Relaxed structures from a DFT study of these cases:
- the reaction Sn(HCOO)3* + F* + HCOOH(g) → Sn(HCOO)4* + HF(g) at a top Sn atom (originally bonded to 5 O and 1 F) on fluorinated rutile SnO2(110), with 9.3 F per nm²
- the reaction Sn(HCOO)4* → Sn vacancy + Sn(HCOO)4(g) at a top Sn atom (originally bonded to 5 O and 1 F) on fluorinated rutile SnO2(110), with 9.3 F per nm²
- the reaction Sn* + 4 F* → Sn vacancy + SnF4(g) at a top Sn atom (originally bonded to 5 O and 1 F) on fluorinated rutile SnO2(110), with 9.3 F per nm²
- the reaction Sn* + 4 F* + 4 HCOOH(g) → Sn vacancy + Sn(HCOO)4(g) + 4 HF(g) at a top Sn atom (originally bonded to 5 O and 1 F) on fluorinated rutile SnO2(110), with 9.3 F per nm²
- a top Sn atom (originally bonded to 5 O and 1 F) carrying 3 HCOO (the surface has 3 F fewer) on fluorinated rutile SnO2(110), with 9.3 F per nm²
- a top Sn atom (originally bonded to 5 O and 1 F) carrying 4 HCOO (the surface has 4 F fewer) on fluorinated rutile SnO2(110), with 9.3 F per nm²

They can include metastable forms and reference structures, such as a clean host or a free molecule. Learned potentials proposed many of the starting structures, and made any amorphous part.

A slab (C4F20H4O92Sn48), relaxed in r2SCAN+rVV10 with the first 78 atoms held:
168
Lattice="11.7086 0 0 4.0184 10.9974 0 0 0 35" pbc="T T F"
F 2.622 1.834 6.001
F 5.241 3.667 6.001
F 7.865 5.499 6.001
F 10.487 7.33 6.001
F 13.108 9.16 6
F 4.019 10.996 6
F 7.162 0.92 6.77
F 9.783 2.751 6.77
F 12.404 4.586 6.769
F 3.317 6.419 6.77
F 5.939 8.251 6.77
F 8.559 10.085 6.769
Sn 11.705 0.003 7.896
Sn 2.618 1.837 7.897
Sn 5.239 3.67 7.898
Sn 7.86 5.502 7.898
Sn 10.481 7.336 7.897
Sn 13.102 9.168 7.897
O 9.626 0.187 8.003
O 4.697 1.655 8.011
O 12.247 2.02 8.004
O 7.318 3.487 8.01
O 3.159 3.853 8.006
O 9.939 5.321 8.011
O 5.781 5.686 8.006
O 12.56 7.154 8.012
O 8.402 7.519 8.005
O 3.473 8.987 8.01
O 11.023 9.352 8.005
O 6.094 10.82 8.011
Sn 5.851 0.004 8.1
Sn 8.472 1.837 8.101
Sn 11.093 3.67 8.098
Sn 13.714 5.503 8.1
Sn 4.627 7.336 8.1
Sn 7.248 9.169 8.099
O 7.161 0.921 9.353
O 9.782 2.755 9.352
O 12.402 4.587 9.352
O 3.316 6.42 9.352
O 5.937 8.254 9.352
O 8.558 10.087 9.352
O 11.704 0.006 9.982
O 2.617 1.838 9.983
O 5.239 3.671 9.983
O 7.86 5.503 9.983
O 10.481 7.336 9.983
O 13.102 9.17 9.983
Sn 1.308 0.92 11.277
Sn 3.929 2.753 11.277
Sn 6.55 4.586 11.278
Sn 9.171 6.419 11.278
Sn 11.792 8.252 11.277
Sn 14.413 10.085 11.277
O 9.217 0.772 11.363
Sn 7.162 0.921 11.416
O 5.106 1.071 11.364
O 11.839 2.604 11.364
Sn 9.783 2.753 11.415
O 7.727 2.903 11.363
O 2.751 4.437 11.364
Sn 12.404 4.586 11.414
O 10.348 4.736 11.364
O 5.373 6.27 11.362
Sn 3.317 6.42 11.415
O 12.969 6.569 11.362
O 7.994 8.103 11.363
Sn 5.938 8.252 11.415
O 3.882 8.402 11.363
O 10.614 9.936 11.362
Sn 8.559 10.085 11.415
O 6.503 10.235 11.362
O 11.706 0.004 12.594
O 2.618 1.837 12.595
O 5.239 3.671 12.595
O 7.86 5.504 12.595
O 10.482 7.336 12.595
O 13.102 9.169 12.594
O 7.186 0.929 13.403
O 9.771 2.734 13.464
O 12.407 4.565 13.46
O 3.318 6.399 13.461
O 5.934 8.233 13.453
O 8.583 10.092 13.454
Sn 2.622 1.835 14.634
Sn 5.243 3.652 14.649
Sn 7.866 5.507 14.62
Sn 10.491 7.342 14.643
Sn 13.092 9.168 14.648
O 6.092 10.849 14.644
Sn 4.029 10.982 14.624
Sn 5.902 0.04 14.747
O 9.678 0.135 14.712
O 4.657 1.692 14.661
O 12.281 1.976 14.749
O 7.288 3.543 14.706
O 3.181 3.815 14.731
O 9.926 5.372 14.702
O 5.796 5.644 14.741
O 12.538 7.174 14.688
O 8.434 7.496 14.686
O 3.443 8.996 14.7
Sn 7.258 9.171 14.726
O 11.046 9.303 14.673
Sn 8.441 1.803 14.826
Sn 11.077 3.66 14.762
Sn 13.703 5.491 14.78
Sn 4.62 7.323 14.778
O 7.122 0.923 16.019
O 8.571 10.112 16.038
O 9.739 2.816 16.05
O 12.38 4.584 16.085
O 3.299 6.41 16.081
O 5.952 8.268 16.056
O 2.707 1.739 16.74
O 7.888 5.571 16.677
O 13.063 9.114 16.732
O 4.163 10.869 16.67
O 5.234 3.598 16.764
O 10.48 7.412 16.758
O 9.45 0.721 17.933
Sn 1.284 0.919 17.946
Sn 6.597 4.603 17.883
Sn 14.44 10.071 17.894
Sn 3.949 2.687 18.025
O 5.392 6.216 18.012
Sn 9.203 6.397 17.969
Sn 8.542 10.047 18.029
O 11.81 2.547 18.078
Sn 9.662 2.66 18.101
O 2.766 4.353 18.063
O 10.298 4.706 18.145
O 12.925 6.58 18.131
O 8.021 8.073 18.067
Sn 5.928 8.223 18.121
Sn 11.782 8.287 18.067
O 3.86 8.392 18.075
Sn 12.375 4.545 18.171
Sn 3.295 6.377 18.151
O 6.502 10.249 18.153
O 7.732 3.108 18.329
O 10.525 9.86 18.53
O 5.001 1.001 18.586
F 2.509 1.871 19.33
F 7.82 5.677 19.312
F 13.178 9.155 19.315
F 4.115 10.925 19.307
O 5.17 3.742 19.449
F 10.49 7.23 19.354
F 5.967 8.188 20.049
O 8.094 1.018 20.122
F 12.407 4.506 20.085
F 3.413 6.322 20.063
Sn 6.234 0.239 20.202
O 9.682 2.546 20.28
O 8.525 10.039 20.28
C 5.637 3.429 20.622
C 8.806 1.825 20.796
O 5.879 2.299 21.027
H 6.641 9.889 21.031
C 7.527 10.536 21.059
O 11.213 9.438 21.171
H 5.821 4.291 21.275
O 3.647 0.547 21.689
H 8.67 1.881 21.884
C 11.019 9.958 22.29
O 6.448 0.101 22.364
H 11.317 9.446 23.209

A slab (C4F20H4O92Sn48), relaxed in r2SCAN+rVV10 with the first 78 atoms held:
168
Lattice="11.7086 0 0 4.0184 10.9974 0 0 0 35" pbc="T T F"
F 2.622 1.834 6.001
F 5.241 3.667 6.001
F 7.865 5.499 6.001
F 10.487 7.33 6.001
F 13.108 9.16 6
F 4.019 10.996 6
F 7.162 0.92 6.77
F 9.783 2.751 6.77
F 12.404 4.586 6.769
F 3.317 6.419 6.77
F 5.939 8.251 6.77
F 8.559 10.085 6.769
Sn 11.705 0.003 7.896
Sn 2.618 1.837 7.897
Sn 5.239 3.67 7.898
Sn 7.86 5.502 7.898
Sn 10.481 7.336 7.897
Sn 13.102 9.168 7.897
O 9.626 0.187 8.003
O 4.697 1.655 8.011
O 12.247 2.02 8.004
O 7.318 3.487 8.01
O 3.159 3.853 8.006
O 9.939 5.321 8.011
O 5.781 5.686 8.006
O 12.56 7.154 8.012
O 8.402 7.519 8.005
O 3.473 8.987 8.01
O 11.023 9.352 8.005
O 6.094 10.82 8.011
Sn 5.851 0.004 8.1
Sn 8.472 1.837 8.101
Sn 11.093 3.67 8.098
Sn 13.714 5.503 8.1
Sn 4.627 7.336 8.1
Sn 7.248 9.169 8.099
O 7.161 0.921 9.353
O 9.782 2.755 9.352
O 12.402 4.587 9.352
O 3.316 6.42 9.352
O 5.937 8.254 9.352
O 8.558 10.087 9.352
O 11.704 0.006 9.982
O 2.617 1.838 9.983
O 5.239 3.671 9.983
O 7.86 5.503 9.983
O 10.481 7.336 9.983
O 13.102 9.17 9.983
Sn 1.308 0.92 11.277
Sn 3.929 2.753 11.277
Sn 6.55 4.586 11.278
Sn 9.171 6.419 11.278
Sn 11.792 8.252 11.277
Sn 14.413 10.085 11.277
O 9.217 0.772 11.363
Sn 7.162 0.921 11.416
O 5.106 1.071 11.364
O 11.839 2.604 11.364
Sn 9.783 2.753 11.415
O 7.727 2.903 11.363
O 2.751 4.437 11.364
Sn 12.404 4.586 11.414
O 10.348 4.736 11.364
O 5.373 6.27 11.362
Sn 3.317 6.42 11.415
O 12.969 6.569 11.362
O 7.994 8.103 11.363
Sn 5.938 8.252 11.415
O 3.882 8.402 11.363
O 10.614 9.936 11.362
Sn 8.559 10.085 11.415
O 6.503 10.235 11.362
O 11.706 0.004 12.594
O 2.618 1.837 12.595
O 5.239 3.671 12.595
O 7.86 5.504 12.595
O 10.482 7.336 12.595
O 13.102 9.169 12.594
O 7.191 0.931 13.401
O 9.772 2.734 13.465
O 12.408 4.564 13.46
O 3.319 6.398 13.462
O 5.933 8.231 13.452
O 8.581 10.09 13.451
Sn 2.625 1.836 14.637
Sn 7.866 5.507 14.617
Sn 10.492 7.341 14.644
O 6.094 10.85 14.649
Sn 4.029 10.982 14.626
Sn 5.905 0.04 14.735
O 9.677 0.135 14.713
O 4.658 1.69 14.652
O 7.286 3.542 14.707
Sn 5.242 3.649 14.651
O 3.181 3.815 14.732
O 9.927 5.371 14.7
O 5.794 5.641 14.75
O 12.539 7.174 14.686
O 8.434 7.497 14.683
O 3.442 8.995 14.698
Sn 7.256 9.169 14.726
Sn 13.092 9.168 14.652
O 11.047 9.302 14.672
Sn 8.441 1.803 14.829
O 12.284 1.976 14.756
Sn 11.079 3.659 14.762
Sn 13.703 5.491 14.781
Sn 4.618 7.322 14.78
O 7.117 0.923 16.017
O 9.743 2.812 16.048
O 8.577 10.122 16.025
O 12.381 4.585 16.087
O 3.297 6.409 16.084
O 5.943 8.273 16.052
O 7.892 5.567 16.666
O 13.063 9.111 16.739
O 4.159 10.867 16.67
O 2.723 1.745 16.754
O 5.225 3.58 16.774
O 10.486 7.408 16.756
O 9.453 0.719 17.937
Sn 1.29 0.915 17.939
Sn 6.591 4.613 17.867
Sn 14.437 10.069 17.901
O 5.391 6.229 18.01
Sn 9.204 6.392 17.961
O 8.016 8.059 18.009
Sn 8.571 10.027 18.008
O 11.815 2.545 18.077
Sn 3.947 2.687 18.059
Sn 9.659 2.658 18.097
O 2.766 4.354 18.081
O 10.3 4.702 18.146
O 12.922 6.586 18.143
Sn 5.932 8.236 18.122
Sn 11.771 8.298 18.076
O 3.857 8.395 18.082
O 6.52 10.254 18.119
Sn 12.374 4.547 18.175
Sn 3.292 6.383 18.156
O 7.733 3.125 18.304
O 10.519 9.852 18.563
O 4.956 0.97 18.694
F 7.814 5.686 19.304
F 13.161 9.164 19.338
F 4.128 10.922 19.307
F 2.499 1.86 19.357
O 5.181 3.772 19.445
F 10.481 7.22 19.357
O 7.998 1.048 20.057
F 12.404 4.5 20.091
F 3.422 6.324 20.069
F 5.961 8.241 20.051
O 8.404 9.747 20.191
Sn 6.137 0.292 20.337
O 9.652 2.505 20.26
C 5.682 3.533 20.624
C 8.746 1.804 20.756
O 5.919 2.43 21.091
C 7.754 10.409 21.069
H 5.902 4.438 21.205
O 10.943 9.553 21.309
H 6.753 10.07 21.35
O 4.281 0.405 21.585
H 8.61 1.836 21.843
C 11.2 10.129 22.416
O 6.917 0.338 22.569
H 11.656 9.532 23.212

A slab (C4F20H4O92Sn48), relaxed in r2SCAN+rVV10 with the first 78 atoms held:
168
Lattice="11.7086 0 0 4.0184 10.9974 0 0 0 35" pbc="T T F"
F 2.622 1.834 6.001
F 5.241 3.667 6.001
F 7.865 5.499 6.001
F 10.487 7.33 6.001
F 13.108 9.16 6
F 4.019 10.996 6
F 7.162 0.92 6.77
F 9.783 2.751 6.77
F 12.404 4.586 6.769
F 3.317 6.419 6.77
F 5.939 8.251 6.77
F 8.559 10.085 6.769
Sn 11.705 0.003 7.896
Sn 2.618 1.837 7.897
Sn 5.239 3.67 7.898
Sn 7.86 5.502 7.898
Sn 10.481 7.336 7.897
Sn 13.102 9.168 7.897
O 9.626 0.187 8.003
O 4.697 1.655 8.011
O 12.247 2.02 8.004
O 7.318 3.487 8.01
O 3.159 3.853 8.006
O 9.939 5.321 8.011
O 5.781 5.686 8.006
O 12.56 7.154 8.012
O 8.402 7.519 8.005
O 3.473 8.987 8.01
O 11.023 9.352 8.005
O 6.094 10.82 8.011
Sn 5.851 0.004 8.1
Sn 8.472 1.837 8.101
Sn 11.093 3.67 8.098
Sn 13.714 5.503 8.1
Sn 4.627 7.336 8.1
Sn 7.248 9.169 8.099
O 7.161 0.921 9.353
O 9.782 2.755 9.352
O 12.402 4.587 9.352
O 3.316 6.42 9.352
O 5.937 8.254 9.352
O 8.558 10.087 9.352
O 11.704 0.006 9.982
O 2.617 1.838 9.983
O 5.239 3.671 9.983
O 7.86 5.503 9.983
O 10.481 7.336 9.983
O 13.102 9.17 9.983
Sn 1.308 0.92 11.277
Sn 3.929 2.753 11.277
Sn 6.55 4.586 11.278
Sn 9.171 6.419 11.278
Sn 11.792 8.252 11.277
Sn 14.413 10.085 11.277
O 9.217 0.772 11.363
Sn 7.162 0.921 11.416
O 5.106 1.071 11.364
O 11.839 2.604 11.364
Sn 9.783 2.753 11.415
O 7.727 2.903 11.363
O 2.751 4.437 11.364
Sn 12.404 4.586 11.414
O 10.348 4.736 11.364
O 5.373 6.27 11.362
Sn 3.317 6.42 11.415
O 12.969 6.569 11.362
O 7.994 8.103 11.363
Sn 5.938 8.252 11.415
O 3.882 8.402 11.363
O 10.614 9.936 11.362
Sn 8.559 10.085 11.415
O 6.503 10.235 11.362
O 11.706 0.004 12.594
O 2.618 1.837 12.595
O 5.239 3.671 12.595
O 7.86 5.504 12.595
O 10.482 7.336 12.595
O 13.102 9.169 12.594
O 7.191 0.931 13.401
O 9.772 2.734 13.464
O 12.408 4.564 13.46
O 3.319 6.398 13.462
O 5.933 8.231 13.453
O 8.581 10.09 13.451
Sn 2.625 1.835 14.638
Sn 7.866 5.507 14.618
Sn 10.491 7.341 14.644
O 6.094 10.85 14.649
Sn 4.029 10.982 14.626
Sn 5.905 0.04 14.735
O 9.677 0.135 14.712
O 4.658 1.69 14.652
O 7.286 3.541 14.707
Sn 5.242 3.649 14.651
O 3.181 3.815 14.731
O 9.927 5.371 14.7
O 5.794 5.64 14.749
O 12.539 7.174 14.686
O 8.434 7.497 14.683
O 3.442 8.995 14.698
Sn 7.256 9.169 14.726
Sn 13.092 9.168 14.651
O 11.047 9.302 14.672
Sn 8.441 1.803 14.829
O 12.284 1.976 14.756
Sn 11.079 3.66 14.762
Sn 13.703 5.491 14.78
Sn 4.618 7.322 14.78
O 7.117 0.923 16.017
O 9.743 2.813 16.048
O 8.577 10.122 16.026
O 12.381 4.585 16.087
O 3.297 6.408 16.084
O 5.943 8.272 16.052
O 7.892 5.566 16.666
O 13.062 9.111 16.739
O 4.159 10.867 16.67
O 2.724 1.744 16.754
O 5.225 3.58 16.774
O 10.486 7.409 16.756
O 9.453 0.719 17.932
Sn 1.289 0.914 17.939
Sn 6.591 4.612 17.868
Sn 14.437 10.069 17.901
O 5.391 6.228 18.009
Sn 9.203 6.392 17.961
O 8.016 8.058 18.007
Sn 8.569 10.027 18.009
O 11.816 2.545 18.076
Sn 3.947 2.687 18.059
Sn 9.66 2.658 18.097
O 2.766 4.353 18.08
O 10.3 4.703 18.145
O 12.922 6.585 18.143
Sn 5.932 8.236 18.122
Sn 11.771 8.298 18.076
O 3.856 8.395 18.081
O 6.519 10.254 18.116
Sn 12.374 4.547 18.175
Sn 3.292 6.383 18.155
O 7.733 3.124 18.305
O 10.519 9.853 18.564
O 4.957 0.97 18.692
F 7.814 5.686 19.304
F 13.16 9.164 19.338
F 4.127 10.922 19.307
F 2.5 1.859 19.357
O 5.181 3.771 19.446
F 10.482 7.221 19.357
O 8.008 1.047 20.057
F 12.402 4.498 20.091
F 3.422 6.323 20.068
F 5.958 8.239 20.051
O 8.396 9.742 20.186
Sn 6.146 0.292 20.328
O 9.657 2.509 20.259
C 5.684 3.53 20.624
C 8.753 1.806 20.756
O 5.926 2.427 21.087
C 7.768 10.401 21.079
H 5.899 4.434 21.208
O 10.926 9.563 21.316
H 6.772 10.066 21.381
O 4.309 0.394 21.59
H 8.617 1.838 21.843
C 11.203 10.136 22.423
O 6.949 0.347 22.581
H 11.651 9.524 23.214

A slab (C4F20H4O92Sn48), relaxed in r2SCAN+rVV10 with the first 78 atoms held:
168
Lattice="11.7086 0 0 4.0184 10.9974 0 0 0 35" pbc="T T F"
F 2.622 1.834 6.001
F 5.241 3.667 6.001
F 7.865 5.499 6.001
F 10.487 7.33 6.001
F 13.108 9.16 6
F 4.019 10.996 6
F 7.162 0.92 6.77
F 9.783 2.751 6.77
F 12.404 4.586 6.769
F 3.317 6.419 6.77
F 5.939 8.251 6.77
F 8.559 10.085 6.769
Sn 11.705 0.003 7.896
Sn 2.618 1.837 7.897
Sn 5.239 3.67 7.898
Sn 7.86 5.502 7.898
Sn 10.481 7.336 7.897
Sn 13.102 9.168 7.897
O 9.626 0.187 8.003
O 4.697 1.655 8.011
O 12.247 2.02 8.004
O 7.318 3.487 8.01
O 3.159 3.853 8.006
O 9.939 5.321 8.011
O 5.781 5.686 8.006
O 12.56 7.154 8.012
O 8.402 7.519 8.005
O 3.473 8.987 8.01
O 11.023 9.352 8.005
O 6.094 10.82 8.011
Sn 5.851 0.004 8.1
Sn 8.472 1.837 8.101
Sn 11.093 3.67 8.098
Sn 13.714 5.503 8.1
Sn 4.627 7.336 8.1
Sn 7.248 9.169 8.099
O 7.161 0.921 9.353
O 9.782 2.755 9.352
O 12.402 4.587 9.352
O 3.316 6.42 9.352
O 5.937 8.254 9.352
O 8.558 10.087 9.352
O 11.704 0.006 9.982
O 2.617 1.838 9.983
O 5.239 3.671 9.983
O 7.86 5.503 9.983
O 10.481 7.336 9.983
O 13.102 9.17 9.983
Sn 1.308 0.92 11.277
Sn 3.929 2.753 11.277
Sn 6.55 4.586 11.278
Sn 9.171 6.419 11.278
Sn 11.792 8.252 11.277
Sn 14.413 10.085 11.277
O 9.217 0.772 11.363
Sn 7.162 0.921 11.416
O 5.106 1.071 11.364
O 11.839 2.604 11.364
Sn 9.783 2.753 11.415
O 7.727 2.903 11.363
O 2.751 4.437 11.364
Sn 12.404 4.586 11.414
O 10.348 4.736 11.364
O 5.373 6.27 11.362
Sn 3.317 6.42 11.415
O 12.969 6.569 11.362
O 7.994 8.103 11.363
Sn 5.938 8.252 11.415
O 3.882 8.402 11.363
O 10.614 9.936 11.362
Sn 8.559 10.085 11.415
O 6.503 10.235 11.362
O 11.706 0.004 12.594
O 2.618 1.837 12.595
O 5.239 3.671 12.595
O 7.86 5.504 12.595
O 10.482 7.336 12.595
O 13.102 9.169 12.594
O 7.186 0.929 13.403
O 9.771 2.734 13.464
O 12.406 4.566 13.46
O 3.318 6.399 13.461
O 5.934 8.234 13.453
O 8.583 10.092 13.454
Sn 2.623 1.835 14.635
Sn 5.243 3.652 14.649
Sn 7.866 5.507 14.621
Sn 10.491 7.341 14.644
Sn 13.092 9.169 14.649
O 6.092 10.849 14.645
Sn 4.029 10.982 14.625
Sn 5.902 0.039 14.747
O 9.678 0.135 14.711
O 4.657 1.692 14.66
O 12.281 1.976 14.749
O 7.288 3.543 14.706
O 3.181 3.815 14.73
O 9.925 5.372 14.703
O 5.796 5.644 14.741
O 12.538 7.174 14.688
O 8.434 7.497 14.685
O 3.444 8.996 14.699
Sn 7.258 9.17 14.726
O 11.046 9.303 14.673
Sn 8.441 1.803 14.826
Sn 11.077 3.659 14.762
Sn 13.703 5.491 14.779
Sn 4.62 7.323 14.778
O 7.122 0.923 16.019
O 9.74 2.814 16.05
O 8.571 10.111 16.038
O 12.38 4.584 16.084
O 3.299 6.41 16.08
O 5.952 8.268 16.056
O 2.707 1.739 16.741
O 7.888 5.571 16.677
O 13.064 9.114 16.732
O 4.162 10.869 16.67
O 5.233 3.599 16.763
O 10.481 7.412 16.757
O 9.45 0.72 17.936
Sn 1.285 0.919 17.946
Sn 6.597 4.603 17.884
Sn 14.44 10.071 17.895
Sn 3.949 2.688 18.026
O 5.392 6.216 18.011
Sn 9.203 6.397 17.968
Sn 8.543 10.046 18.03
O 11.81 2.547 18.078
Sn 9.661 2.659 18.101
O 2.765 4.353 18.063
O 10.298 4.706 18.144
O 12.925 6.581 18.131
O 8.021 8.072 18.066
Sn 5.928 8.222 18.121
Sn 11.782 8.287 18.067
O 3.86 8.392 18.075
Sn 12.375 4.545 18.171
Sn 3.294 6.377 18.151
O 6.503 10.249 18.153
O 7.731 3.107 18.325
O 10.527 9.861 18.528
O 5 1.001 18.587
F 2.509 1.872 19.33
F 7.82 5.675 19.311
F 13.179 9.154 19.315
F 4.116 10.924 19.307
O 5.169 3.744 19.449
F 10.489 7.23 19.354
F 5.969 8.186 20.049
O 8.092 1.023 20.124
F 12.406 4.507 20.085
F 3.415 6.323 20.063
Sn 6.231 0.243 20.203
O 9.679 2.552 20.279
O 8.526 10.033 20.279
C 5.628 3.433 20.625
C 8.803 1.832 20.796
O 5.879 2.304 21.029
H 6.644 9.888 21.04
C 7.53 10.535 21.055
O 11.211 9.441 21.169
H 5.8 4.295 21.281
O 3.65 0.555 21.672
H 8.668 1.89 21.884
C 11.017 9.961 22.289
O 6.446 0.105 22.363
H 11.316 9.449 23.208

A slab (C4F20H4O92Sn48), relaxed in r2SCAN+rVV10 with the first 78 atoms held:
168
Lattice="11.7086 0 0 4.0184 10.9974 0 0 0 35" pbc="T T F"
F 2.622 1.834 6.001
F 5.241 3.667 6.001
F 7.865 5.499 6.001
F 10.487 7.33 6.001
F 13.108 9.16 6
F 4.019 10.996 6
F 7.162 0.92 6.77
F 9.783 2.751 6.77
F 12.404 4.586 6.769
F 3.317 6.419 6.77
F 5.939 8.251 6.77
F 8.559 10.085 6.769
Sn 11.705 0.003 7.896
Sn 2.618 1.837 7.897
Sn 5.239 3.67 7.898
Sn 7.86 5.502 7.898
Sn 10.481 7.336 7.897
Sn 13.102 9.168 7.897
O 9.626 0.187 8.003
O 4.697 1.655 8.011
O 12.247 2.02 8.004
O 7.318 3.487 8.01
O 3.159 3.853 8.006
O 9.939 5.321 8.011
O 5.781 5.686 8.006
O 12.56 7.154 8.012
O 8.402 7.519 8.005
O 3.473 8.987 8.01
O 11.023 9.352 8.005
O 6.094 10.82 8.011
Sn 5.851 0.004 8.1
Sn 8.472 1.837 8.101
Sn 11.093 3.67 8.098
Sn 13.714 5.503 8.1
Sn 4.627 7.336 8.1
Sn 7.248 9.169 8.099
O 7.161 0.921 9.353
O 9.782 2.755 9.352
O 12.402 4.587 9.352
O 3.316 6.42 9.352
O 5.937 8.254 9.352
O 8.558 10.087 9.352
O 11.704 0.006 9.982
O 2.617 1.838 9.983
O 5.239 3.671 9.983
O 7.86 5.503 9.983
O 10.481 7.336 9.983
O 13.102 9.17 9.983
Sn 1.308 0.92 11.277
Sn 3.929 2.753 11.277
Sn 6.55 4.586 11.278
Sn 9.171 6.419 11.278
Sn 11.792 8.252 11.277
Sn 14.413 10.085 11.277
O 9.217 0.772 11.363
Sn 7.162 0.921 11.416
O 5.106 1.071 11.364
O 11.839 2.604 11.364
Sn 9.783 2.753 11.415
O 7.727 2.903 11.363
O 2.751 4.437 11.364
Sn 12.404 4.586 11.414
O 10.348 4.736 11.364
O 5.373 6.27 11.362
Sn 3.317 6.42 11.415
O 12.969 6.569 11.362
O 7.994 8.103 11.363
Sn 5.938 8.252 11.415
O 3.882 8.402 11.363
O 10.614 9.936 11.362
Sn 8.559 10.085 11.415
O 6.503 10.235 11.362
O 11.706 0.004 12.594
O 2.618 1.837 12.595
O 5.239 3.671 12.595
O 7.86 5.504 12.595
O 10.482 7.336 12.595
O 13.102 9.169 12.594
O 7.178 0.912 13.401
O 9.775 2.725 13.46
O 12.423 4.559 13.454
O 3.32 6.406 13.457
O 5.936 8.244 13.455
O 8.575 10.112 13.458
Sn 2.631 1.836 14.628
Sn 5.258 3.657 14.649
Sn 7.863 5.515 14.611
Sn 4.019 10.99 14.635
O 9.669 0.135 14.707
O 4.669 1.701 14.686
O 12.292 1.978 14.733
O 7.296 3.539 14.675
Sn 11.086 3.654 14.747
O 9.923 5.34 14.657
O 5.785 5.649 14.734
O 12.533 7.171 14.701
Sn 10.48 7.315 14.663
O 8.43 7.506 14.655
O 3.446 9.007 14.694
Sn 7.261 9.18 14.735
Sn 13.09 9.166 14.653
O 11.037 9.283 14.71
O 6.08 10.856 14.679
Sn 5.906 0.028 14.764
Sn 8.434 1.804 14.799
O 3.197 3.819 14.758
Sn 13.709 5.496 14.77
Sn 4.623 7.338 14.777
O 7.141 0.922 16.018
O 9.805 2.71 16.042
O 12.396 4.566 16.068
O 3.282 6.444 16.067
O 5.937 8.31 16.062
O 8.549 10.152 16.052
O 7.875 5.578 16.623
O 2.711 1.752 16.737
O 13.077 9.14 16.731
O 4.072 10.944 16.709
O 5.293 3.622 16.8
O 10.432 7.265 16.763
F 7.783 3.068 17.801
Sn 6.569 4.75 17.907
Sn 1.322 0.892 17.955
Sn 3.919 2.753 17.982
O 2.769 4.405 18.043
O 5.318 6.323 17.967
Sn 11.725 8.261 17.992
Sn 14.381 10.102 17.967
O 11.875 2.533 18.101
Sn 9.794 2.634 18.073
O 10.326 4.639 18.083
Sn 12.386 4.566 18.146
Sn 9.128 6.326 18.082
Sn 3.263 6.461 18.133
O 12.916 6.588 18.103
O 7.998 8.077 18.089
Sn 5.933 8.279 18.134
O 3.844 8.461 18.109
Sn 8.644 10.017 18.051
O 6.572 10.283 18.181
O 9.397 0.74 18.314
O 10.553 9.796 18.362
O 4.921 1.077 18.725
F 2.509 1.943 19.336
O 7.798 5.434 19.281
F 13.127 9.085 19.313
F 4.174 10.925 19.337
O 5.198 3.817 19.406
F 10.506 7.178 19.368
O 7.4 1.931 20.078
F 12.421 4.517 20.065
F 3.422 6.28 20.05
F 5.917 8.272 20.075
O 9.42 2.842 20.176
O 8.525 9.955 20.305
Sn 5.685 0.913 20.624
C 8.38 2.424 20.718
C 5.141 3.895 20.694
H 5.109 4.898 21.132
C 7.592 10.417 21.053
H 6.676 9.834 21.182
O 11.115 10.331 21.159
O 5.118 2.882 21.403
O 3.765 0.526 21.605
H 8.321 2.508 21.812
C 11.165 10.755 22.342
O 6.471 0.777 22.671
H 11.796 10.249 23.078
